{"formula": "Ca3Lu2Ge5", "sg": "Pnma, No. 62", "case": "(310) surface", "xc": "r2SCAN", "surface energy per unit area [J/m²]": 0.88}
{"formula": "Be2TiN2", "sg": "P63/mmc", "case": "(0001) surface", "xc": "r2SCAN", "surface energy per unit area [J/m²]": 0.96}
{"formula": "Sr2CdS3", "sg": "Pnma", "case": "(210) surface", "xc": "r2SCAN+rVV10", "surface energy per unit area [J/m²]": 0.79}
{"formula": "In3AsSe3", "sg": "Cm, No. 8", "case": "(10-1) surface", "xc": "r2SCAN+rVV10", "surface energy per unit area [J/m²]": 0.60}
{"formula": "Ba2AlNbO6 (barium aluminum niobate)", "sg": "Fm-3m, No. 225", "case": "(210) surface", "xc": "r2SCAN", "surface energy per unit area [J/m²]": 1.22}
{"formula": "In2SnBi", "sg": "P4mm", "case": "(112) surface", "xc": "r2SCAN+rVV10", "remark": "perhaps lowered by a distortion", "surface energy per unit area [J/m²]": 0.44}
{"formula": "Ba2Sc2O5", "sg": "P4/mmm", "case": "(101) surface", "xc": "r2SCAN", "surface energy per unit area [J/m²]": 0.84}
{"formula": "BaCaH4", "sg": "Pnma, No. 62", "case": "(112) surface", "xc": "r2SCAN", "surface energy per unit area [J/m²]": 0.33}